Crystal & Symmetry & Functional & Remark & Energy of mixing from Ta3Fe and Ti3Fe in the Pm-3n structure [meV/atom] \\
\hline
orthorhombic TaTi2Fe & Ama2, orthorhombic & DFT (LDA) & doubtful: it includes the strain energy of another functional's geometry & -13.82 \\